First-principles data

compound; symmetry; system; theory; remark; result
gas-phase reaction CH3N(CH3)CH2CHNCH3 → CH3N(CH3)CH2CHN + CH3; -; -; ωB97M-V//PBE0-D3(BJ) in PySCF; not checked against measurements; heat of reaction, ΔH, at 298 K 311.9 kJ/mol
bare NiAl(110) surface; -; "surface Al atom (bonded to 8 Ni and 6 Al; 2.1 Å below the surface's top heavy atom; one of 8 alike)"; PBEsol ΔSCF on r²SCAN+rVV10 geometries; its lab check passed, but had no case like this; Al 2p3/2 binding energy shift relative to the substrate peak -0.15 eV
bare α-Al2O3(0001); -; ordered monolayer of the carboxylic acid C12H24O2 (R-COOH → RCOO* + H*, R = undecyl, H* on a surface anion), 5.11 molecules per nm², 1 per cell; rev-vdW-DF2; "this kind of calculation missed its lab check; such changes were mostly too negative"; work function shift relative to the uncoated surface, from the vacuum potential step in the absence of band bending -0.39 eV
gas-phase reaction GaMe2(NHiPr) → GaHMe2 + HN=CMe2; -; -; CCSD(T)//PBE0-D3(BJ); not checked against measurements; enthalpy of activation, ΔH‡, at T = 298 K for one step 140.7 kJ/mol
gaseous ScI⁻; -; doublet, anion of: scandium monoiodide; ωB97X-D3(BJ); -; "energy of zero-point vibrations 0.012 eV; vibrational wavenumber in the harmonic approximation 198 cm^-1"
wurtzite zinc(II) oxide; P63mc; V_O–H_i complex, total magnetic moment 0 μB for q = +3 and 1 μB for q = +2, metastable configuration at q = +3; r2SCAN; "one charge is never the lowest (negative U); the pair isn't bound at some charges; one vibration describes it poorly; from an extrapolated curve; such values missed their lab check"; Huang–Rhys factor in charge state +2, starting from the geometry of charge state +3 58
bare amorphous HfO2; -; ligand transfer O* + COCl2 → O-COCl* + Cl*, which hands Cl to a top Hf atom (originally bonded to 5 O), 1.19 nm² cell; r²SCAN+rVV10; "not checked against measurements; one patch of a glass that a learned potential made"; "ΔE‡ relative to the adsorbed state 0.41 eV; transition-state energy relative to the separated reactants -0.70 eV; reverse reaction barrier 2.63 eV"
4H-silicon carbide; P63mc; H_i, in the lowest-lying minimum on its diffusion path; PBEsol; "a rival form or path lies close; not checked against measurements"; "relaxation volume at charge -1, Fermi level at the top of the valence band 2.5 Å3; charge-state -1 relaxation volume, Fermi level pinned to the conduction band edge 2.3 Å3"